Calculated properties

According to RPBE on rescaled PBEsol geometries, the (40-41) surface of Co (space group P63/mmc) (unreconstructed, terrace ending in a close pair of planes, vicinal to (10-10), second lowest-energy edge termination in PBEsol, whose least coordinated atom is Co with 6 neighbours) (remark: not checked against measurements) has a work function Φ of 4.31 eV. In experiments on Co (phase not stated), the work function is 5 eV (clean surface in vacuum).

According to DFT (r2SCAN), tetragonal Hf0.5Zr0.5O2 (P42/nmc) doped with nitrogen on 3.12% of the anion sites, charge-balanced by oxygen vacancies on 1.56% of the O sites (epitaxially strained to the (001) plane of the polar phase at -2% biaxial strain, in its own lowest-energy orientation, single Hf16Zr16O61N2 SQS) (remark: not checked against measurements; the tetragonal cell is distorted, and is tetragonal only on average) has a tr(ε∞)/3 of 5.00.

According to LC-ωPBE-D3(BJ)/SMD//B3LYP-D4, the rupture of the Si–N linkage upon H2PO4⁻ attack on Si(NHSiH3)2(NH2)–NHSiH3 (a molecular model of silicon nitride) in aqueous media (associative pathway, 3 additional explicit waters, etchant concentration 1 mol/L) (remark: this method missed its lab check) has a Gibbs free energy of the reactant complex relative to the separated reactants at 25 °C of 12.5 kJ mol⁻¹, a first transition-state free energy referenced to the reactants at infinite separation (silicon–oxygen bond formation, 25 °C) of 33.3 kJ mol⁻¹, a relative Gibbs energy of intermediate 1 (adduct, 25 °C, separated reactants = 0) of -10.4 kJ mol⁻¹, a TS2 free energy referenced to the free reactants (H-transfer step, T = 25 °C) of -2.9 kJ mol⁻¹, a ΔG(IM2) relative to isolated reactants (adduct, T = 25 °C) of -0.3 kJ mol⁻¹ and a Gibbs free energy of TS3 (Si-N bond cleavage) relative to the separated reactants at 25 °C of 11.7 kJ mol⁻¹.

According to optB88-vdW//rev-vdW-DF2, CFO* → CF* + O* on Rh(100) (remark: the same calculation in rev-vdW-DF2 missed its lab check) has an intrinsic activation energy of the surface step, from the adsorbed reactant of 1.05 eV.

According to a mean-field microkinetic model on rev-vdW-DF2 (worse than guessing on published processes), Ir growth on Ir(211) by thermal ALD with alternating Ir(EtCp)(chd) and O3 pulses (doses: 10 Pa for 2 s then 100 Pa for 10 s, with 5 s purges, chd: 1,3-cyclohexadiene) (remark: this model missed its lab check; every site acts as a step edge in the model; the precursor already loosens a ligand as it lands; the model has no sink for the precursor's carbon, so any that stays limits growth; crowding rests on a rough rule; saturation is unsure, as dense layers rebuild the surface; no growth of Ir, with solid IrO2 favoured; that may be false, as this functional puts deposition too far uphill; not yet steady) has a net Ir GPC at 300 °C of 0.028 atoms/nm².

According to DFT (r2SCAN), a Ga atom (bonded to 4 O; 3.67 Å from the defect) at interstitial H (charge -1; as H on metal; nearest metals Ga at 1.6 Å, Ga at 2.7 Å, Zn at 2.8 Å, Zn at 3.0 Å and Ga at 3.0 Å) in Ga-Zn-O in the amorphous phase (Ga:Zn at. ratio 2:1) (remark: such values missed their lab check; a learned potential made the glass; usually not the lowest form at this charge; includes a lasting rearrangement of the glass) has a ⁷¹Ga C_Q of -15.6 MHz and a quadrupolar asymmetry parameter ηQ of 0.67.

At the one-shot HSE06 on r2SCAN+rVV10 orbitals and geometries level, an unsupported 6-cation-layer ZrO2 (101) slab cleaved from the tetragonal P42/nmc phase (indexed on a 3.6 × 3.6 × 5.2 Å cell, with 2 H2O taken up on each face, doped with 1 Ti for Zr per 45 Å² cell, dopants in the outermost cation layer) (remark: the same calculation in r2SCAN+rVV10 missed its lab check) shows a dopant segregation energy from the center of the film (negative when segregation is favored) of -0.507 eV per Ti.

At the RPBE on r2SCAN geometries level, Li on Ru's site in amorphous Ru37Ta37N26 (mean over sites) (remark: not checked against measurements; a learned potential made the glass; only 1 site gave a value; sites were chosen for an easy hop of the host's atom) shows a defect-pair binding energy with a neighbouring V_Ru (positive: attractive, negative: repulsive) of 0.32 eV.

At the optB88-vdW//rev-vdW-DF2 level, Si3H8* dissociation into SiH3SiH2SiH2* and H* on Si-terminated Mo3Si(110) with 17.0 preadsorbed O atoms per nm² (supercell area of 1.35 nm²) (remark: the same calculation in rev-vdW-DF2 missed its lab check on clean surfaces' barriers; the surface itself rearranges; the layer rearranges into a lower form than its reference; an adsorbed state may be short-lived; it may split as it lands; the layer has a lower arrangement that the search missed; counts from the reactant's rearranged layer; the top may be too high, as its layer is in a higher form than the reactant's; the search may have missed a lower arrangement of the layer; may include a further rebuilding of the surface; a lower path, on which other bonds change too, may exist) shows an intrinsic activation energy of the surface step, from the adsorbed reactant of 1.23 eV.

At the r2SCAN ΔSCF on r2SCAN+rVV10 geometries level, a C atom (in C2H6Ga; bonded to 3 H and Ga) of reacted GaMe3 (split into C2H6Ga (on Al and F) and CH3 (on Al)) on (0001)-oriented AlN with three-quarters of a monolayer of fluorine atoms, referenced to the topmost aluminum layer (surface coverage 1.00 nm⁻²) (remark: not checked against measurements; the slab has an unscreened polarization field; other products may be lower) shows a C 1s binding energy shift with respect to C bound to 3 H and one Ga in gaseous trimethylgallium of 0.34 eV, a carbon 1s initial-state core-level shift relative to C bonded to 3 H and Ga in gaseous GaMe3 of 1.19 eV and a C 1s core-level shift, final-state (screening) term, referenced to C bound to 3 H and Ga in gaseous Ga(CH3)3 of -0.85 eV.

According to HSE06 on r2SCAN geometries, a Ga atom (neighbours O at 1.84, 1.86 and 2.16 Å; nearest metal Zn at 2.99 Å; 2.95 Å from the defect) with the most spin in its sphere at an O vacancy with one H 3.6 Å away (charge 0; as H on metal; the missing O was bonded to 1 In, 2 Ga and 1 Zn; the metals nearest to the vacant site are Ga at 1.8 Å, Zn at 2.7 Å, Ga at 3.0 Å, Ga at 3.4 Å and Ga at 3.7 Å) in low-density a-InGaZnO4 (ρ = 4.75 g/cm³) (remark: a learned potential made the glass; this form is never the stable one in HSE06) has a s-projected atomic spin population (PAW sphere) of 0.225 electrons, an on-site p spin magnetisation within the PAW radius of 0.121 electrons and a net spin of d character in the atom's projector augmented-wave sphere of 0.009 electrons.

At the hybrid DFT (HSE06) level, rhenium at the zinc position in zincite (zinc(II) oxide) (ground-state configuration in each charge state) (remark: not checked against measurements) shows a transition level ε(3+/2+) measured from the VBM of 2.02 eV, a pressure coefficient of ε(+3/+2) − EV of -37 meV/GPa and a rate of change with pressure of EC − ET for the (+3/+2) level of 53 meV/GPa.

According to hybrid DFT (HSE06), O interstitial near the Ge(001) interface with GeO2 (a-GeO2 side, 5.2 Å from interface 1, nearest neighbors 1 Ge and 1 O (q = 0), 2 Ge (q = -2)) (remark: one site in one model; the defect moves or rebonds away from this site; its depth differs with its charge; this method missed its lab check; includes rebonding) has a mass-weighted displacement ΔQ between charge states 0 and -2 of 24.5 amu^½ Å.

At the optB86b-vdW level, an AbC–BaaB-stacked antiparallel van der Waals heterobilayer of GaSe-type AlSe on SnS2 (anion positions in capital letters, lowest plane first, strained to remove the lattice mismatch) (remark: not checked against measurements) shows a valence band edge Ev relative to the vacuum above the top surface of -5.990 eV and a conduction-band minimum (CBM) measured from the upper-surface vacuum level of -5.398 eV.

According to RPBE, germanium diffusion along the CSL heterointerface of Cu(111) and Ta-terminated TaN(0001) in the WC structure (4:3 surface unit cells, twist angle 30°, in-plane strain in TaN of -0.6% and -0.6%) (remark: the same calculation in r2SCAN missed its lab check; an idealized interface) has a diffusion barrier of the Ge_CuV_Cu pair along [-101] of 0.50 eV and a diffusion barrier of the Ge_CuV_Cu pair along [1-21] of 0.50 eV.

According to r2SCAN+rVV10, wurtzite ZnO with Be on 8.33% of the cation sites ((0001) film at +2% biaxial strain, one quasi-random Zn44Be4O48 cell, uniform polarization reversal through the layered hexagonal structure) (remark: this method missed its lab check; real films switch at far lower fields) has an ideal coercive field from the steepest point of the switching energy profile, forward of 21.8 MV/cm and a backward-switching intrinsic Ec, from the steepest gradient of the energy–polarization path of 21.6 MV/cm.

At the DFT (r2SCAN) level, a missing silicon atom in moly disilicide (space group #139) (remark: not checked against measurements) shows a migration volume ΔVm along [001] of 4.5 Å^3, an effective attempt frequency from the Vineyard formula, c direction of 6.1 THz and an unstable-mode frequency (magnitude) at the saddle point for diffusion along [001] of 5.5 THz.

At the transition-state theory on rev-vdW-DF2//r2SCAN+rVV10 level, the reaction H* + H* → H2(g) (recombinative desorption) at two top atoms that face each other across a trough (Ga-H and As-H) on otherwise clean GaAs(110) surface (1.35 nm² supercell) (remark: r2SCAN+rVV10 missed its lab check on barriers) shows a log10 of the rate coefficient for crossing the barrier, in s⁻¹, at 400 °C of 9.5, a log10 of the rate coefficient for crossing the barrier, in s⁻¹, at 550 °C of 10.1 and a log10 of the rate coefficient for crossing the barrier, in s⁻¹, at 700 °C of 10.6.

At the rev-vdW-DF2 level, iPr-amd adsorbed on Al/Cu-terminated η2-CuAl(001) (axes b < c < a) (iPr-amd: N,N'-diisopropylacetamidinate) shows a d_min(N–Al), adsorbate N to surface Al of 1.94 Å, a longest C–C bond in the adsorbed species of 1.53 Å and a max. C-N bond length (adsorbate) of 1.50 Å.

At the hybrid DFT (HSE06) level, nitrogen at the oxygen position in hafnium zirconate (space group #7) (on the O site with 2 Hf + 2 Zr neighbours at a mean 2.19 Å, and after electron capture on the O site with 2 Hf + 2 Zr neighbours at a mean 2.19 Å, net spin 0 μB at charge +5 and 1 μB at charge +4, metastable at charge +4) (remark: it has rearranged away from the named sites; one charge is never the lowest (negative U); an unsure charge correction; a lower structure may be missing; such values missed their lab check) shows a Franck–Condon shift dFC in charge state +5, from the geometry of charge state +4 of 1.35 eV, a S (q = +5, from the q = +4 geometry) of 58, an energy of the effective phonon mode at charge +5, 1D configuration coordinate for the +5/+4 transition of 19 meV, a Franck–Condon shift dFC in charge state +4, from the geometry of charge state +5 of 1.21 eV, a S (q = +4, from the q = +5 geometry) of 50 and an energy of the effective phonon mode at charge +4, 1D configuration coordinate for the +5/+4 transition of 20 meV.

At the r2SCAN+rVV10 level, a single Mo adatom on the Al(111) surface whose outermost layer is one-quarter Ti (remark: the added element's arrangement is assumed) shows a nearest Al neighbor distance in the transition-state geometry of the most favorable hop of 2.59 Å, a transition-state height above the clean surface's topmost atom, for the lowest-barrier hop of 1.92 Å and a magnitude of the adatom's Hirshfeld spin moment at the transition state of the lowest-barrier hop of 3.88 μB.

According to hybrid DFT (HSE06), polar orthorhombic (Pca21) ZrO2 with Sr on 3.12% of the cation sites and Nb on 6.25% of the cation sites (stress-free, one quasi-random Zr29Nb2SrO64 cell, single domain, axis 1 the long one and 3 along the polarization as counted from fluorite) (remark: not checked against measurements) has a stress-form piezoelectric constant (e33) of -1.50 C/m², a stress-form piezoelectric constant (e31) of -2.49 C/m², a stress-form piezoelectric constant (e32) of -1.95 C/m², a stress-form piezoelectric constant (e15) of -0.34 C/m² and a stress-form piezoelectric constant (e24) of 0.74 C/m².

According to RPBE on r2SCAN geometries, Zn on Nb's site in NbSi2 (space group P6222) (rich limits set by the pure elements or spontaneous vacancies, ignoring other compounds) (remark: not checked against measurements) has a Zn impurity formation energy in the Nb-rich limit, referenced to bulk Zn of 3.61 eV and a Zn impurity formation energy in the Si-rich limit, referenced to bulk Zn of 2.04 eV.

At the r2SCAN+rVV10//rev-vdW-DF2 level, the reaction SiH3N(CH3)2* → SiH2N(CH3)2* + H* on Si-terminated NiSi2(111) precovered with 7.8 CO per nm² (1.15 nm² cell) (remark: the same calculation in rev-vdW-DF2 missed its lab check on clean surfaces' barriers; the surface itself rearranges; an adsorbed state may be short-lived; the layer has a lower arrangement that the search missed; the layer is metastable) shows an intrinsic activation energy of the surface step, from the adsorbed reactant of 0.76 eV.